| crystal | space group | system | functional | remark | result |
|---|---|---|---|---|---|
| amorphous SiO$_2$ with 4.1 OH per 100 Å² of surface | - | MoO2Cl2 adsorbed on a full inhibitor layer of butanoic acid (bound by nPrCOOH + OH* → C4H7O2* + H2O; 3.4 per nm²), 1.45 nm² cell, gas at 10 Pa | transition-state theory on rev-vdW-DF2//r2SCAN+rVV10 | not checked against measurements; one patch of a glass that a learned potential made; the slab has a lower form; with estimated vibrations | log10 of the equilibrium fractional coverage by the intact molecule, ignoring reactions (400 °C) -9.2 |
| rhombohedral BaTiO3 | R3m | F on O's site, with the pure elements as reservoirs | HSE06 hybrid DFT | not checked against measurements | formation energy with Fermi level in mid gap -1.99 eV; most stable charge with Fermi level in mid gap 1 e; formation energy with Fermi level at valence band top (charge +1) -4.13 eV; formation energy with Fermi level at valence band top (charge 0) -0.56 eV |
| Ta_3 on tetragonal W$_2$N (β-Mo$_2$N type), clean (001) surface | - | - | DFT (PBEsol) | the surface is metastable, as it has a lower form; the same calculation in r2SCAN+rVV10 missed its lab check; reactions weren't searched for, so a lower one may exist | energy of a form that breaks surface bonds, relative to the lowest intact form -1.98 eV |
| N$_2$* → 2 N* on the Si-terminated (10$\bar{1}$2) surface of TaSi$_2$ | - | - | harmonic transition-state theory on RPBE//rev-vdW-DF2 | the surface itself rearranges | log10 of the backward rate constant in s⁻¹ (300 °C, per site at unit coverages) -14.0 |
| Mo(110), with half a layer of O in threefold hollows (2×1) | - | N atom (bonded to O, and to 3 Mo of the surface) of intact adsorbed NO, coverage 0.89 per nm² | PBEsol ΔSCF on r2SCAN+rVV10 geometries | not checked against measurements; a bond of the surface opens | core-level N 1s binding-energy shift (relative to N bonded to 3 H in gaseous NH3, after adding the adsorbate-free surface's work function) -1.84 eV |
| β-phase Si$_3$N$_4$(0001) (areal densities: OH 6.0 nm⁻², NH 6.0 nm⁻²) | - | ordered monolayer of the aminosilane C10H17NSi (O-H* + R-SiMe2(NMe2) → O-SiMe2R* + HNMe2, R = phenyl), 2 molecules per nm², 1 per cell | BEEF-vdW on rev-vdW-DF2 geometries | not checked against measurements | reaction energy per molecule (from the uncoated surface and the gas, negative if favourable) -1.15 eV |
| gaseous InH3(PH3) | - | name: trihydrido(phosphine)indium | binary-encounter-Bethe (BEB) theory on Hartree-Fock orbitals with an ωB97M-V threshold | not checked against measurements | electron-impact ionization rate coefficient (Maxwellian electrons, kT = 2 eV) 4.1e-16 m³/s; electron-impact ionization rate coefficient (Maxwellian electrons, kT = 3 eV) 3e-15 m³/s; electron-impact ionization rate coefficient (Maxwellian electrons, kT = 5 eV) 1.8e-14 m³/s; electron-impact ionization rate coefficient (Maxwellian electrons, kT = 10 eV) 8.1e-14 m³/s |
| gaseous SnH3I⁺ | - | doublet, cation of: trihydridoiodotin | ωB97X-D3(BJ) | - | Hirshfeld charge on the Sn atom 0.57 e; Hirshfeld charge on each H atom -0.02 e; Hirshfeld charge on the I atom 0.48 e; Hirshfeld spin population on the Sn atom 0.02; Hirshfeld spin population on each H atom 0.00; Hirshfeld spin population on the I atom 0.96 |
| aqueous cleavage of the Si-Si bond of Si(SiH3)(PH2)(OH)-SiH3 (a cluster model of silicon with phosphorus) by HF2⁻ | - | 3 further explicit waters, etchant at 1 mol/L, associative path | ωB97M-V/SMD//B3LYP-D4 | this method missed its lab check | Gibbs energy barrier at 25 °C (largest rise from the reactants or any minimum reached first) 72.2 kJ/mol; log10 of the Eyring rate per bond in s⁻¹ (25 °C, 1 mol/L of etchant) 0.1; log10 of the second-order Eyring rate constant per bond in L mol⁻¹ s⁻¹ (25 °C, dilute limit) 0.1 |
| bare, unpassivated (001) surface of the C54 polymorph of TiSi$_2$ | - | surface Si atom (bonded to 2 Si and 4 Ti, and to 2 Si of the adsorbate; 0.1 Å above the adsorbate-free surface's top heavy atom) beside intact adsorbed Si2H6, coverage 0.64 per nm² | r2SCAN on r2SCAN+rVV10 geometries | the thin slab distorts; the surface is metastable, as it has a lower form; partly dissociated, with a bond stretched by over 18%; at best metastable, as a reacted form is lower | Bader charge of Si (ground state) -0.26 e; Bader charge of Si (with the core hole, counting its charge) -1.19 e |
| clean (100) surface of TiN | - | tricarbonyl(cycloheptatriene)molybdenum adsorbed on a full inhibitor layer of butanethiol (bound by BuSH → C4H9S* + ½ H2; 5.6 per nm²), less one molecule per cell,, 1.78 nm² cell, gas at 10 Pa | transition-state theory on r2SCAN+rVV10 | not checked against measurements; the reference layer relaxed to a lower form; with estimated vibrations | log10 of the equilibrium fractional coverage by the intact molecule, ignoring reactions (250 °C) -9.3 |
| amorphous In-Ga-Zn-O (In:Ga:Zn = 2:1:2) | - | O atom (bonded to 2 Ga and 1 Zn; 3.09 Å from the defect) at interstitial H (charge -1; as a hydroxyl; nearest metals Zn at 2.5 Å, In at 2.7 Å, Ga at 2.7 Å, Ga at 2.9 Å and Ga at 3.0 Å) | HSE06 on r2SCAN geometries | such values missed their lab check; a learned potential made the glass; it may ionize in a larger cell; metals trap two of the electrons, and in HSE06 such forms are almost never as stable as charge +1; includes a lasting rearrangement of the glass | quadrupole coupling C_Q of ¹⁷O 4.73 MHz |